First-principles data

compound; symmetry; case; observed; method; result
(100) BiPdS surface; P213; -; -; RPBE; electron work function 4.40 eV
Ta2Te3; C2/m; -; -; r2SCAN+D4; E_f -0.42 eV atom⁻¹
ScHf5; P-62m; -; -; r²SCAN; incompressibility 100 GPa
ZrNiBi; F-43m; -; -; r2SCAN+rVV10; volume 20.0 Å^3/atom
NiGeTeO6; P42nm; -; -; r²SCAN; "modulus of rigidity (G) 112 GPa; Young's modulus of elasticity 287 GPa"
Hg3SeS2; C2; -; -; r2SCAN+rVV10; "crystal density 8.37 g cm⁻³; E_hull (compound itself excluded from the hull) 4 meV per atom; cohesive energy of the solid 2.09 eV atom⁻¹"
Zr8C4O; P-4m2; interstitial O (O(i)); -; r²SCAN; "interstitial oxygen binding energy 6.06 eV; excess volume of the cell with one added O atom over the pristine cell -0.8 Å³; difference in total cell magnetic moment (with minus without one interstitial O atom) 0.00 μ_B"
Zn4Te3S; P-43m; -; -; r²SCAN; net magnetization 0.00 μB/atom
Ba3Sn2S7; P21/c; -; density = 4.12 g/cm³ (monoclinic, directly measured density); r2SCAN+rVV10; "crystal density 4.20 g cm⁻³; E_hull (compound itself excluded from the hull) 9 meV per atom; cohesive energy of the solid 4.49 eV atom⁻¹"
double perovskite Sr2CuTeO6; -; -; -; HSE; E_f -1.87 eV atom⁻¹
3R-MoSe2; R3m; Zr on Mo's site; -; the study of a defect (r2SCAN+rVV10, against HSE06's band edges); "ΔHf of the defect at EF = E_VBM + Eg/2 in its most favorable growth limit 1.07 eV; E_form (lowest-energy defect site, midgap EF, growth conditions favouring the defect) 1.07 eV"
K2Ca2Si2O7; C2/m; -; -; r2SCAN+rVV10; incompressibility 83 GPa
(011) Ir3Si4 surface; Pnma; -; -; the study of adsorption in HSE06+D4 (starting from r2SCAN's structures); HSE06-D4 adsorption energy of CO -1.48 eV
Na2Ga2GeS6; Fdd2; -; -; r²SCAN; net magnetization 0.00 μB/atom
SrPd2Pt3; P6/mmm; -; -; r²SCAN; "crystal density 13.24 g cm⁻³; E_hull (compound itself excluded from the hull) -12 meV per atom; cohesive energy of the solid 5.07 eV atom⁻¹; density of states at the Fermi energy 0.59 per eV per atom"
(20-1) Hf2NiGa3 surface; Cm; -; -; RPBE; "RPBE adsorption energy of O -1.89 eV; RPBE adsorption energy of C 1.53 eV; RPBE adsorption energy of C relative to that of O 3.42 eV"
(231) Ti4NbNi4P4 surface; I4/m; -; -; r²SCAN; "energy of oxygen adsorption with the regularized-restored SCAN (r²SCAN) functional -2.87 eV; energy of carbon adsorption with the regularized-restored SCAN (r²SCAN) functional 1.11 eV; r2SCAN adsorption energy of C relative to that of O 3.99 eV"
wolframite InTaO4; P2/c; -; -; HSE; E_f -2.45 eV atom⁻¹
(110) ScGe surface; Pnma; -; -; r²SCAN; surface energy per unit area 1.21 J m⁻²
RbAg2CuTe2; C2/m; -; -; r2SCAN+rVV10; volume 27.0 Å^3/atom
PbMg7Cd8Te8Se8; P1; -; -; HSEsol; theoretical energy band gap 2.17 eV
(201) Ti2WB2 surface; P4/mbm; -; -; r²SCAN; surface energy per unit area 3.06 J m⁻²
TbSnGe; Cmcm; -; -; r2SCAN+rVV10; "crystal density 8.25 g cm⁻³; E_hull (compound itself excluded from the hull) -8 meV per atom; density of states at the Fermi energy 0.40 per eV per atom"
(110) NaNi4Zn8 surface; I4/mmm; no spin; -; r²SCAN; surface energy per unit area 1.34 J m⁻²